Compound, Symmetry, measured, Theory, Result
ilmenite-type lithium tantalate, R-3, "LiTaO3 (R3c): refractive index = 2.18 (single crystal, at 633 nm, listed as n0), size of the birefringence = 0.006 (single crystal, at 589 nm)", "HSE06, on the structure from PBE0, of the electrons alone, at long wavelengths", refractive index in HSE06 1.916; birefringence in HSE06 0.291
K3TaSe4, I-43m, -, r²SCAN, net moment 0.00 μB/atom
BiSbSe2S, Pnma, -, r2SCAN+rVV10, net moment 0.00 μB/atom
Ba2SrCl6, I4/mmm, -, r2SCAN+rVV10, density 3.44 g/cm³; energy above competing phases 25 meV/atom; cohesive energy 4.56 eV/atom